formula & space group & theory & computed E$_{gap}$ [eV] \\
\hline
AcPdSi & P6$_3$/mmc, no. 194 & DFT-r2SCAN & 0.00 \\
RbCdGeAs2 & P-1 & DFT-HSE06 & 1.35 \\